Q: What does r²SCAN give for Ga on Al's site next to interstitial N in wurtzite AlN in P63mc (charge -3, atom: Al with 5 N at 1.85 to 2.06 Å, 2.0 Å from the defect)?
A: The ground-state partial charge on aluminum from Bader analysis is 2.43 e and the Δq$_{Bader}$(Al) relative to the pristine bulk is 0.02 e.

Task: estimate the r²SCAN on r²SCAN+rVV10 geometries result for a surface Al atom (bonded to 9 Al, and to 2 O of the adsorbate; 0.1 Å above the adsorbate-free surface's top heavy atom) beside the adsorbed product of the step O2 → O* + O* (O2 dissociates at its O-O bond) on Al(111) (clean surface) (adsorbate coverage of 0.91 per nm²) (remark: the product may have lower forms).
Answer: Bader effective charge of aluminum in the ground state 1.35 e and net Bader charge of the core-ionized aluminum atom, core-hole charge included 0.48 e

Q: What does r²SCAN on r²SCAN+rVV10 geometries give for a surface Al atom (bonded to 5 O; 1.6 Å below the adsorbate-free surface's top heavy atom; one of 2 alike) beside intact adsorbed WOCl4 on bare α-Al2O3(0001) (coverage 0.73 per nm²) (remark: partly dissociated, with a bond stretched by over 18%; at best metastable, as a reacted form is lower; a bond of the surface opens)?
A: The Bader effective charge of aluminum in the ground state is 2.50 e, the net Bader charge of the core-ionized aluminum atom, core-hole charge included is 2.96 e and the difference between the highest and lowest initial-state Al 2p3/2 shifts of like atoms is 0.15 eV.